Computed values

DFT-r2SCAN gives PbSrBiSbO₆ (F4̄3m) (at the lattice parameters of BaSrBiSbO₆) a calculated VBM–CBM gap of 1.76 eV.
r²SCAN+D3(BJ) gives C₅₂H₄₆S₄ (P1̄) a calculated VBM–CBM gap of 2.02 eV.